Simulation summary

crystal & case & theory & remark & W 6s weight in the excess-electron MO of the relaxed anion [%] & W 5d weight in the excess-electron MO of the relaxed anion [%] & share of the attached electron's orbital in the relaxed anion not accounted for by the isolated atoms' occupied shells [%] & root-mean-square (RMS) radius of the orbital occupied by the extra electron in the geometry-optimized anion [Å] \\
\hline
gaseous WHF & name: fluorohydridotungsten & ωB97M-V//ωB97X-D3(BJ) & a ground state's spin is unsure & 58 & 30 & 9 & 2.1 \\